Task: estimate the rev-vdW-DF2//r2SCAN+rVV10 result for the reaction Cl(surface) + 1/2 F2(g) → F(surface) + 1/2 Cl2(g) on silicon (100)-(2×1) with a single chlorine on each dimer atom, after 3.4 Cl per nm² are replaced by fluorine (1.18 nm² cell) (remark: r2SCAN+rVV10 missed its lab check on metals).
Answer: mean reaction energy (from zero up to this coverage) -1.98 eV

Q: What does RPA@PBEsol//r2SCAN+rVV10 give for the reaction HCl(g) → HCl(surface, split or whole) on amorphous HfO2 with 6.7 OH/nm² after adsorption of 5.0 HCl/nm² (1.20 nm² cell) (remark: not checked against measurements; a rebuilt layer, which a real surface needn't reach; one patch of a glass that a learned potential made)?
A: The mean reaction energy (from zero up to this coverage) is -1.07 eV.

Task: estimate the r2SCAN+rVV10 result for the reaction 1/2 H2(g) → H(surface) on H-covered Al(100) at a coverage of 3.1 H atoms/nm², starting from the clean surface (1.27 nm² cell) (remark: this method missed its lab check).
Answer: mean reaction energy (from zero up to this coverage) -0.02 eV and mean reaction energy (from 0.8 per nm² up to this coverage) -0.04 eV